DFT-PBEsol predicts that CsRbCaThSe₄ (P2/m, No. 10) has a transverse wave speed c_T in a polycrystalline solid of 1.945 km/s and a θ_D^el of 201.8 K. DFT-PBEsol predicts that MgAs₂O₄ (C2/m, No. 12) has a transverse wave speed c_T in a polycrystalline solid of 2.637 km/s and a θ_D^el of 355.9 K. DFT-PBEsol gives zirconium titanium vanadium nitride (ZrTiVN₃) (P312, No. 149) a transverse wave speed c_T in a polycrystalline solid of 5.051 km/s and a θ_D^el of 769.7 K. DFT-PBEsol predicts that cesium strontium tin sulfide (Cs₂SrSn₂S₄) (C2/m, No. 12) has a transverse wave speed c_T in a polycrystalline solid of 1.546 km/s and a θ_D^el of 163.7 K. SevenNet-l3i5 (machine-learned potential) predicts that cesium rubidium sodium phosphide (CsRbNaP) (P6₃mc, No. 186) has a transverse wave speed c_T in a polycrystalline solid of 1.625 km/s and a θ_D^el of 161.6 K. DFT-PBEsol gives Ga₃BP₃Sb (Amm2, No. 38) a transverse wave speed c_T in a polycrystalline solid of 2.914 km/s and a θ_D^el of 358.5 K. PET-OMat-S (machine-learned potential) predicts that ordered SrSe₀.₂₅Te₀.₅S₀.₂₅ (Cmmm, No. 65) has a transverse wave speed c_T in a polycrystalline solid of 2.328 km/s and a θ_D^el of 237.0 K. DFT-PBEsol predicts that lanthanum aluminum telluride (LaAlTe₂) (Pm, No. 6) has a transverse wave speed c_T in a polycrystalline solid of 2.379 km/s and a θ_D^el of 258.1 K.